{"formula": "YPd3O6", "sg": "Cmmm", "xc": "r2SCAN", "calculated band gap [eV]": 0.00}